Computed values

H6 Ir1 Na1 Pb1 (No. 216) | DD-r2SCANH with spin-orbit coupling | calculated band gap 3.42 eV